MACE-MPA-0 (machine-learned potential) gives WPt2Ni (I4/mmm) (remark: without LO-TO splitting) a highest optical phonon frequency at Γ of 216 cm^-1.
r²SCAN predicts that a neutral Ag vacancy (site 4 of 4) in Ag4Al3 (P1) (28-atom cell, Al-rich) has a defect formation enthalpy ΔHf of 0.63 eV.
MS0 gives the (100) surface of RbAuSeS2 (C2/c) (12.1-Å-thick slab) (remark: doubtful: it includes the strain energy of another functional's geometry) an E_surf of 0.15 J/m2.
r²SCAN predicts that MgTiCu4 (F-43m) has a density of electronic states g(E) within roughly 0.4 eV on either side of the Fermi level of 0.623 states/eV per atom.
HSE06 predicts that Rh5Sn3 (Cmmm) has a density of electronic states g(E) within roughly 0.4 eV on either side of the Fermi level of 0.348 states/eV per atom.
vdW-DF-cx gives a neutral vacant Cd site (site 2 of 3) in MgCd3SeTe3 (Pmm2) (pure-element reservoirs, 32-atom supercell) (remark: doubtful: it includes the strain energy of another functional's geometry) a defect formation enthalpy ΔHf of 2.65 eV.
LDA gives a Ge dopant on a N site (3-fold site) in HgCN2 (P21/c) (1 out of 16) (remark: doubtful: it includes the strain energy of another functional's geometry) a ΔE_sub of 1.42 eV.
r²SCAN gives Ti3GaN2 (P63/mmc) a density of electronic states g(E) within roughly 0.4 eV on either side of the Fermi level of 0.470 states/eV per atom.